DFT (r2SCAN) run on Sc6Ru5As (space group Immm, orthorhombic) finished: calculated band gap Eg = 0.00 eV
r2SCAN+rVV10 run on C24H22ClNO3 (space group P1, triclinic) finished: 2p-projected electron count per N site in the occupied bands = 3.9, centroid of the occupied N 2p PDOS (E_VBM = 0) = -4.20 eV, 3p-projected electron count per Cl site in the occupied bands = 5.1, centroid of the occupied Cl 3p PDOS (E_VBM = 0) = -3.30 eV
DFT (r2SCAN) run on CaNi2Rh3 (space group P6/mmm, hexagonal) finished: calcium 3d density of states at the Fermi energy per eV per calcium atom = 0.15, nickel 3d density of states at the Fermi energy per eV per nickel atom = 1.10, rhodium 4d density of states at the Fermi energy per eV per rhodium atom = 1.13
DFT (r2SCAN) run on Ni2NbSn (space group P63/mmc) finished: electronic density of states N(EF) with SO coupling = 0.69 per eV per atom
DFT (r2SCAN) run on Fe2Co2Ni5 (space group C2/m, monoclinic) finished: average net Bader charge per Fe atom = 0.41 e, average net Bader charge per Co atom = 0.04 e, average net Bader charge per Ni atom = -0.18 e
DFT (r2SCAN) run on MnPd6Al (space group P4/mmm, tetragonal) finished: unscreened Drude plasma energy = 5.26 eV, plasmonic FOM (−Re ε/Im ε) at 633 nm = 0.05, solar-weighted absorptance of an optically thick sample = 36 %, luminous transmittance of a 10 nm thick film = 18 %, hyperbolic spectral bandwidth Δ(ħω) = 0.00 eV, absorptive part ε2 of the interband dielectric function averaged from 800 to 2500 nm = 34
DFT (r2SCAN) run on SrNiRhSb2 (space group P4/nmm, tetragonal) finished: electronic density of states N(EF) with SO coupling = 0.54 per eV per atom
hybrid DFT (HSE06) run on Ag2Zn2F7 (space group P-1) finished: calculated band gap Eg = 0.83 eV
r2SCAN+rVV10 run on RbNb4Br11 (space group Pmma) finished: mh* along a = 1.3 mₑ, hole effective mass along the c axis = 6.2 mₑ, hole effective mass along b = 16 mₑ
DFT (r2SCAN) run on Au6AlBi (space group P4/mmm) finished: DOS(EF) = 0.34 per eV per atom
DFT (r2SCAN) run on SrFePtO6 (space group P312, trigonal) finished: dE_g/dP = -2.5 meV/GPa, calculated volumetric deformation potential of the energy gap = 0.25 eV, calculated hydrostatic deformation potential of the lowest direct gap (dE/d ln V) = 0.02 eV, slope of ln(magnetic moment) vs. ln(volume) = 0.27, bulk modulus = 102 GPa
hybrid DFT (HSE06) run on C17H14BFN2O2 (space group P21, monoclinic) finished: calculated band gap Eg = 2.62 eV